Crystal  Space group  System  Functional  Substitution energy [eV]
NiCuSi  No. 216  Au$_{Cu}$, 1 of 8 replaced  PET-OMat-S (machine-learned potential)  0.37